Simulation summary

Calculations on an O atom (bonded to 2 In, 1 Ga and 1 Zn; 3.14 Å from the defect) at an O vacancy (charge 0; the missing O was bonded to 1 In and 2 Ga; nearest metals Ga at 1.6 Å, Ga at 1.8 Å, In at 2.3 Å, Zn at 2.9 Å and Zn at 3.0 Å) in a-InGaZnO4 with HSE06 on r²SCAN geometries (remark: such values missed their lab check; a learned potential made the glass) yield a C_Q (e²qQ/h) of ¹⁷O of -1.30 MHz.
Calculations on an O atom (bonded to 3 In and 1 Ga at 1.84 to 2.56 Å) in a-In–Ga–Zn–O with cation ratio In:Ga:Zn = 4:2:3 (defect-free, melt-quenched sample 2) with HSE06 on r²SCAN geometries (remark: such values missed their lab check; a learned potential made the glass) yield a C_Q (e²qQ/h) of ¹⁷O of -3.90 MHz.